Computed values

Within transition-state theory on HSE06-D3(BJ)//r2SCAN+rVV10, the etch step (*Ge)(*GeF)2GeF + HCl(g) → (*Ge)(*GeF)GeClF + *GeHF (HCl breaking the Ge-Ge chain bond) on Ge(110) surface with each topmost Ge atom bonded to one F atom (1.36 nm² surface cell) (remark: r2SCAN+rVV10 missed its lab check on barriers) is found to have a log10 of the reaction rate per free site in s⁻¹ from the gas phase at 1 Torr and 25 °C of -25.2, a log10 of the reaction rate per free site in s⁻¹ from the gas phase at 1 Torr and 250 °C of -13.2, a log10 of the reaction rate per free site in s⁻¹ from the gas phase at 1 Torr and 600 °C of -6.7, a common logarithm of the rate coefficient in s⁻¹ for crossing the barrier from the adsorbed state at 25 °C of -19.5, a common logarithm of the rate coefficient in s⁻¹ for crossing the barrier from the adsorbed state at 250 °C of -6.0 and a common logarithm of the rate coefficient in s⁻¹ for crossing the barrier from the adsorbed state at 600 °C of 1.3.

An O atom (bonded to C; O-C 1.14 Å) of intact adsorbed Mo(CO)6 on clean h-La2O3(0001) surface (θ = 0.83 nm⁻²) was studied in PBEsol ΔSCF on r2SCAN+rVV10 geometries (remark: its lab check passed, but had no case like this; a bond of the surface opens; a little less sure, as it converged slowly), where its binding energy Eb of the oxygen 1s level with respect to the vacuum level of the surface without adsorbates (calibrated to one measured line) equals 538.00 eV.

Within r2SCAN ΔSCF on r2SCAN+rVV10 geometries, a surface Ga atom (bonded to 3 N, and to C of the adsorbate; 0.1 Å above the adsorbate-free surface's top heavy atom) beside reacted AlMe2(OiPr) (split into C4H10AlO (on Ga and N) and CH3 (on Ga)) on pristine GaN (10-10) facet (θ = 1.01 nm⁻²) (remark: its lab check passed, but had no case like this; other products may be lower) is found to have a ΔBE(Ga 2p3/2) vs. the substrate peak of -0.05 eV, a Ga 2p3/2 initial-state shift vs. the substrate line of -0.17 eV and a ΔBE_final(Ga 2p3/2) vs. substrate peak of 0.12 eV.

The etch step (*NH)(*O)SiF2 + HF(g) → (*NH)SiF3 + *OH (HF breaking the Si-O back bond, with a neighbouring group of the surface as the proton's relay; once the site has reacted with 1 HF) on amorphous Si2N2O terminated with 1.7 NH2, 3.4 OH and 3.4 NH groups per nm² (at the Si (initially F 1.58/1.60 Å, O 1.62 Å, N 1.68 Å) where the 1.62 Å bond breaks, 1.18 nm² cell area) was studied in rev-vdW-DF2//r2SCAN+rVV10 (remark: not checked against measurements; one patch of a glass that a learned potential made; one site of one small amorphous model; the surface is metastable, as it has a lower form), where its energy of adsorption before reaction (negative = favourable) equals -0.99 eV and its reaction energy E_rxn of product formation at the best site located, referenced to infinitely separated reactants equals -0.73 eV.

the gas-phase abstraction Ru(Me-amd)2(CO)2 + OH → Ru(CH3NC(CH3)NCH2)(Me-amd)(CO)2 + H2O (Me-amd: N,N'-dimethylacetamidinate) was studied in ωB97X-D3(BJ), where its charge on Ru in the first product from Hirshfeld population analysis equals 0.42 e, its length of the new oxygen–hydrogen bond in the second reaction product equals 0.96 Å, its second-product Mayer bond order for the newly created O–H bond equals 1.00 and its Hirshfeld charge on O in the second product equals -0.33 e.

An O atom (bonded to 2 In and 1 Ga; 3.09 Å from the defect) at interstitial H (charge -1; as a hydroxyl; nearest metals Ga at 2.5 Å, In at 2.7 Å, Ga at 2.7 Å, Ga at 2.9 Å and Ga at 2.9 Å) in amorphous In-Ga oxide (In:Ga = 1:5) was studied in DFT (r2SCAN) (remark: not checked against measurements; a learned potential made the glass; metals trap two of the electrons, and in HSE06 such forms are almost never as stable as charge +1; without the cell's charged background, about 0.2 eV higher per unit of positive charge; with the core hole its sign may differ), where its initial-state O 1s binding energy relative to the average for oxygen in the defect-free film equals -0.49 eV and its initial-state O 1s core-level binding energy shift relative to the same atom in the defect-free structure equals -0.23 eV.

Rh interstitial in a-Nb2O5 (charge state q = +3, arithmetic mean over cells) was studied in DD-PBE0 on r2SCAN geometries (remark: not checked against measurements; a learned potential made the glass), where its barrier for 10 Å migration out of its deepest site equals 2.73 eV.

Within r2SCAN+rVV10, the reaction HF(g) → F(surface) + 1/2 H2(g) on clean Au(100) surface after uptake of 17.8 F atoms/nm² (1.34 nm² surface cell) (remark: this method missed its lab check; a rebuilt layer, which a real surface needn't reach) is found to have a mean reaction energy between zero coverage and this coverage of 0.96 eV.

Within HSE06 on r2SCAN geometries, an H atom (neighbours Zn at 1.60 Å (which has 3 O), Zn at 1.67 Å (3 O); nearest O at 2.58 and 2.85 Å) at interstitial H (charge -1; as H on metal; nearest metals Zn at 1.6 Å, Zn at 1.7 Å, Ga at 2.7 Å, Zn at 3.0 Å and Ga at 3.5 Å) in amorphous Ga-Zn-O with Ga:Zn = 1:2 (remark: such values missed their lab check, which had only other elements; a learned potential made the glass; usually not the lowest form at this charge; includes a lasting rearrangement of the glass) is found to have a C_Q(²H) of 0.069 MHz and an EFG asymmetry parameter η of 0.59.

A Ru atom (bonded to 4 C, and to 2 Si and 2 Ti of the surface) of intact adsorbed RuCp2 on clean C54-TiSi2(001) (θ = 0.64 nm⁻²) was studied in r2SCAN+rVV10 (remark: the thin slab distorts; the surface is metastable, as it has a lower form; partly dissociated, with a bond stretched by over 18%; a bond of the surface opens), where its minimum bond distance r_min(Ru–C) equals 2.16 Å, its d_max(Ru–C) equals 2.50 Å, its d_min(Ru_ads–Si_surf) equals 2.27 Å, its maximum Ru–Si bond distance to the substrate equals 2.29 Å, its d_min(Ru_ads–Ti_surf) equals 2.65 Å and its maximum Ru–Ti bond distance to the substrate equals 3.01 Å.

The etch step (*N)SiF3 + CH3F(g) → *N(CH3) + SiF4(g) (CH3F breaking the last Si-N back bond; once the site has reacted with 2 HF) on (0001) surface of β-Si3N4 terminated by F (6.0 nm⁻²) and NH (6.0 nm⁻²) (1.50 nm² surface cell) was studied in HSE06-D3(BJ)//r2SCAN+rVV10 (remark: not checked against measurements), where its energy of adsorption before reaction (negative = favourable) equals -0.35 eV, its E_rxn (non-interacting products minus non-interacting reactants) equals -0.70 eV, its ΔE (separated reactants → adsorbed products) equals -1.03 eV and its E_des of the gaseous product equals 0.33 eV.

Within ωB97M-V//r2SCAN+rVV10, the reaction HfBr4* → HfBr4(g) at the added Hf atom (originally bonded to 6 F) on HfF4 (100) with one HfF4 unit added (1.52 nm² surface cell) (remark: not checked against measurements; a state may be metastable) is found to have an etch product desorption energy of 1.59 eV.